Calculated properties

compound	space group	case	functional	remark	result
amorphous phase of In-Ga-Zn-O with 3:2:1 cation stoichiometry	-	O atom (of a hydroxyl; neighbours Ga at 1.96 Å (which has 5 O), Ga at 1.98 Å (3 O), In at 2.42 Å (5 O); H at 1.019 Å; 1.02 Å from the defect) at interstitial H (charge -1; as a hydroxyl; nearest metals Ga at 2.3 Å, In at 2.5 Å, Ga at 2.5 Å, In at 2.6 Å and In at 2.9 Å)	LAK ΔSCF on r²SCAN geometries	a learned potential made the glass; metals trap two of the electrons, and in HSE06 such forms are almost never as stable as charge +1; includes a lasting rearrangement of the glass; without the cell's charged background, about 0.2 eV higher per unit of positive charge	O 1s core-level shift (CLS) from the mean O binding energy in the pristine film 1.41 eV
interstitial hydrogen close to the interface between SiO₂ and GaN(11̄00)	-	z = 3.3 Å into a-SiO₂ (z = 0 at interface 1), nearest bonded atoms 1 O at q = +1 and 1 Si at q = -1	r²SCAN	one site in one model; its depth differs with its charge; the same calculation in HSE06 missed its lab check	Hubbard U of the defect level, U_eff, with q = 0 as the middle charge state -2.99 eV
amorphous In-Zn oxide (In:Zn = 2:1)	-	10 O atoms (those within 4 Å of the defect) at an O vacancy (charge +2; the missing O was bonded to 4 In; nearest metals In at 2.1 Å, In at 2.3 Å, In at 2.5 Å, In at 2.6 Å and In at 3.3 Å)	r²SCAN	not checked against measurements; a learned potential made the glass; without the cell's charged background, about 0.2 eV higher per unit of positive charge	site-averaged initial-state O 1s CLBE shift relative to the same sites without the defect 0.36 eV
the reactant complex of the gas-phase protolysis Ga(CH3)3 + CH3C(O)OH → Ga(CH3C(O)O)(CH3)2 + CH4	-	singlet	ωB97X-D3(BJ)	-	gallium–carbon distance for the bond that the reaction cleaves 2.02 Å; Ga-C MBO (bond broken on reaction) 0.91; hydrogen–oxygen distance for the bond that the reaction cleaves 0.98 Å; H-O MBO (bond broken on reaction) 0.90; gallium–oxygen distance for the bond that the reaction forms 2.17 Å; Mayer bond order (MBO) of the Ga–O bond created during the reaction 0.30
amorphous SiO_x (x = 1.75) in a supercell of composition Si₄₀O₇₀	-	reaction Si-Si + H2 → Si-H + H-Si of one molecule with one Si-Si bond, at the bond with the lowest TS energy found	r²SCAN+rVV10	barely checked against measurements; the glass is a bond-switching model; probably about 0.2 eV too low, to judge by coupled cluster on molecules	Ea (from the molecule's lowest state next to the bond) 2.36 eV
GeH₄ adsorbed on the hydroxylated (0001) surface of wurtzite ZnO with 5.6 bridging OH per nm²	-	0.92 intact molecules per nm²	r²SCAN+rVV10	the slab has an unscreened polarization field	deformation energy of the surface 0.01 eV; molecular deformation energy on adsorption 0.00 eV; interaction energy of the deformed adsorbate and surface -0.40 eV; nonlocal dispersion component of E_ads -0.20 eV; ΔZPE_ads 0.03 eV; highest harmonic wavenumber of the adsorbate 2155 cm^-1
surface reaction WO₂F₂_ad → WO₂F_ad + F_ad on Si-terminated WSi₂(112) (tetragonal phase) in the presence of 4.8 coadsorbed O per nm²	-	supercell area of 1.24 nm²	rev-vdW-DF2	the barrier may be too high, as the path starts above the reactants' lowest state; the saddle has no imaginary mode on a rigid slab; the surface itself rearranges	TS W···F distance (bond cleavage) 1.96 Å; Q_ads^TS (Bader, net) -1.98 e; zero-point energy contribution to the forward activation barrier -0.02 eV
gaseous Pt(CO)2(thf)	-	name: dicarbonyl(tetrahydrofuran)platinum	G0W0@ωB97X-D3(BJ)//ωB97X-D3(BJ)	not checked against measurements	negative of the energy of occupied level 1 relative to vacuum, counted from the highest, degenerate levels grouped 8.5 eV; negative of the energy of occupied level 2 relative to vacuum, counted from the highest, degenerate levels grouped 8.8 eV; negative of the energy of occupied level 3 relative to vacuum, counted from the highest, degenerate levels grouped 9.0 eV; negative of the energy of occupied level 4 relative to vacuum, counted from the highest, degenerate levels grouped 9.9 eV; negative of the energy of occupied level 5 relative to vacuum, counted from the highest, degenerate levels grouped 11.1 eV; negative of the energy of occupied level 6 relative to vacuum, counted from the highest, degenerate levels grouped 12.5 eV
NH₂/NH-terminated β-Si₃N₄(0001) (6.0 and 6.0 nm⁻², respectively)	-	reaction N-Zr(NEtMe)3* + N2H4 → N-Zr(NEtMe)2(NHNH2)* + HNEtMe (co-reactant's ligand exchange; following N-H* + Zr(NEtMe)4 → N-Zr(NEtMe)3* + HNEtMe; the grafted Zr is bonded to one NH and one NH2 of the surface), cell area 1.50 nm²	RPBE//r²SCAN+rVV10	r2SCAN+rVV10 missed its lab check on barriers	intrinsic activation energy (adsorbed state to transition state) 1.13 eV; barrier height measured from the separated reactants 1.02 eV; reverse activation energy relative to the adsorbed products 0.32 eV
hafnium(III) nitride	Fm3̄m, cubic	Ge diffusing interstitially	PBEsol on r²SCAN geometries	not checked against measurements	Em (3D) 3.35 eV; formation energy of the highest transition state for Ge migration, referenced to bulk Ge 12.03 eV
zinc-blende gallium monophosphide	F4̄3m, cubic	Vac_Ga-S_P associate, ground-state structure at each charge state q	r²SCAN	not checked against measurements	trap level Et − Ev (2−/−) 0.65 eV; pressure coefficient of ε(-1/-2) − EV -7 meV/GPa; pressure derivative of the (-1/-2) level depth below the conduction-band minimum -12 meV/GPa
hydrogen interstitial defect in a-In-Ti-O, In/Ti = 5/1	-	18 sampled electron trap sites, EF at the CBM	r²SCAN	a learned potential made the glass; not checked against measurements; single trapped electrons weren't searched, and may be lower in hybrids	percentage of sites with q = +1 as the lowest-energy charge state 100 %